Computed values

Formula, Space group, Method, Share of the equilibrium shape on its main form of face [%], Elongation of the equilibrium shape
Pb2Mo3O8, R3m, DFT-r2SCAN, 83, 1